Formula & System & Theory & Remark & Log10 of the forward rate constant in s⁻¹ (200 °C) & Log10 of the forward rate constant in s⁻¹ (300 °C) & Log10 of the forward rate constant in s⁻¹ (400 °C) \\
\hline
the reaction Ru(EtCp)(dmpd)* → Ru(cyclo[C(CHCH3)CHCHCHCH])(dmpd)* + H* on Ru(0001) precovered with 5.0 H per nm² & 1.59 nm² cell, dmpd: 2,4-dimethylpentadienyl & harmonic transition-state theory on RPBE//rev-vdW-DF2 & the search may have missed a lower arrangement of the layer; may be too fast, as any rise to the separated fragments isn't counted; the reactant is unbound in this method, so this means little & 6.8 & 7.9 & 8.7 \\